{"formula": "Ti2NbVN4", "sg": "Pmmm, no. 47", "case": "H at the N position (next to 2 Nb and 4 Ti), H doping level: 12.5%", "xc": "PBEsol", "density of states within about 0.4 eV of the Fermi energy [states/eV per atom]": 0.555}
{"formula": "Ti4In2CN", "sg": "P-3m1, no. 164", "xc": "PBEsol", "density of states within about 0.4 eV of the Fermi energy [states/eV per atom]": 0.421}
{"formula": "Mn2RuGe", "sg": "F-43m", "xc": "vdW-DF", "remark": "doubtful", "density of states within about 0.4 eV of the Fermi energy [states/eV per atom]": 0.509, "largest on-site spin moment [μB]": 2.677}
{"formula": "CdSnAs2", "sg": "R-3m, no. 166", "xc": "optB88-vdW", "density of states within about 0.4 eV of the Fermi energy [states/eV per atom]": 0.509}
{"formula": "Ti3MoRuCo", "sg": "P4mm, no. 99", "case": "Ta at the Ti position (next to 4 Mo and 4 Ru), biaxial ε∥ = +0.5% on (001), 16.7% Ta", "xc": "PBE", "density of states within about 0.4 eV of the Fermi energy [states/eV per atom]": 0.747, "spin polarization near EF [%]": 0.86, "total spin moment per cell [μB]": 0.480, "largest on-site spin moment [μB]": 0.449}
{"formula": "W3MoS4Te4", "sg": "Pm, no. 6", "case": "Br at the S position (site 2 of 4), 1/8 substitution", "xc": "r2SCAN", "density of states within about 0.4 eV of the Fermi energy [states/eV per atom]": 0.263}
{"formula": "AgAlSb4O12", "sg": "P2/m, no. 10", "case": "Sn at the Sb position (site 2 of 2), Sn doping level: 25%", "xc": "LDA", "remark": "doubtful", "density of states within about 0.4 eV of the Fermi energy [states/eV per atom]": 0.211}
{"formula": "GeSi2C2Sn", "sg": "P3m1", "case": "As substituting for Sn (site 1 of 2), 12.5% As", "xc": "PBEsol", "density of states within about 0.4 eV of the Fermi energy [states/eV per atom]": 0.158}
{"formula": "Hf4S2Se3Te3", "sg": "P3m1", "case": "neutral Se vacancy (site 2 of 3), 36-atom cell", "xc": "PBE+D3(BJ)", "density of states within about 0.4 eV of the Fermi energy [states/eV per atom]": 0.295}
{"formula": "Nb3Ga2", "sg": "P4/mbm, no. 127", "case": "neutral Nb vacancy (4-fold site), supercell size: 30 atoms", "xc": "r2SCAN", "density of states within about 0.4 eV of the Fermi energy [states/eV per atom]": 0.485}
{"formula": "ScAl", "sg": "R-3m, no. 166", "case": "neutral H interstitial defect, +4.5% biaxial strain in the (111) plane, 32-atom supercell", "xc": "r2SCAN", "density of states within about 0.4 eV of the Fermi energy [states/eV per atom]": 0.554}
{"formula": "NbRe3S4Te4", "sg": "R3m, no. 160", "xc": "PBEsol", "density of states within about 0.4 eV of the Fermi energy [states/eV per atom]": 0.387}